Within r2SCAN+rVV10, B2 CsI is found to have a me* of 0.55 m_0. In the lab, it shows an electron mass of 0.42 m_e (CsCl type, band mass, not polaron mass). Within r2SCAN, MoO3 [No. 26] is found to have a heat of formation of -2.06 eV atom⁻¹. When MoO3 (orthorhombic, Pnma) is measured, the formation enthalpy is -745 kJ/mol (298 K). Within r2SCAN, Au9Y [No. 83] (spin-unpolarized) is found to have a volume of 18.4 A^3/atom. Within r2SCAN+rVV10, Cu9S5 [R-3m] is found to have a density of 5.99 g cm⁻³, a formation energy with respect to competing phases of 71 meV atom⁻¹, a cohesive energy (E_coh) of 3.92 eV atom⁻¹ and a total density of states (TDOS) at EF of 0.33 per eV per atom. In experiments on Cu9S5 (digenite), the density is 5.6 g/cm³. Within r2SCAN, LaNiP [P63/mmc] is found to have a density of 6.61 g cm⁻³, a formation energy with respect to competing phases of -56 meV atom⁻¹, a cohesive energy (E_coh) of 5.27 eV atom⁻¹ and a total density of states (TDOS) at EF of 0.37 per eV per atom. Within r2SCAN+rVV10, NaSbP2O8 [No. 12] is found to have a magnetization M of 0.00 μB/atom. Ag4Mg [No. 87] was studied in PBEsol, where its resistivity of a square wire of width 8 nm at 300 K equals 12.9 μΩ·cm. In2ThLa5 [No. 123] was studied in r2SCAN (remark: the magnetic order is undecided), where its magnetization M equals 0.08 μB/atom.